Relaxed structures from a DFT study of the gas-phase insertion Al(CH3)2Cl + SiHCl → Al(SiHClCH3)(CH3)Cl

They can include metastable forms and fragments. Learned potentials proposed many of the starting structures.

A free molecule (1 Al, 2 C, 2 Cl, 7 H and 1 Si atoms, singlet), relaxed in ωB97X-D3(BJ):
13
pbc="F F F"
Al 0.516 -1.008 -0.458
C 1.166 -2.488 0.607
H 0.487 -3.354 0.528
H 2.152 -2.825 0.242
H 1.266 -2.224 1.672
C -1.4 2.068 -0.596
H -1.606 3.066 -0.18
H -1.149 2.176 -1.664
H -2.316 1.463 -0.521
Si 0.016 1.248 0.301
H 1.205 2.145 0.266
Cl -0.497 1.071 2.315
Cl 0.158 -1.34 -2.513
